Y₄RuIr (P2₁/c, monoclinic) | r2SCAN meta-GGA | CIELAB lightness L*: 76 | CIELAB red-green coordinate a*: 2 | CIELAB b*: 2 | chroma in the CIE L*a*b* colour space: 3
C₂H₁₆N₂Na₄O₁₆P₄Zn (P1̄, triclinic) | r²SCAN+rVV10 | average Bader volume per H atom: 2.3 Å^3
KAg5F6 (C2/m) | r2SCAN meta-GGA | Bader partial charge averaged over K sites: 0.87 e | Bader partial charge averaged over Ag sites: 0.74 e | Bader partial charge averaged over F sites: -0.76 e
Au₁₄ZnSn (P4/mmm, tetragonal) | r2SCAN meta-GGA | E_f: -0.02 eV per atom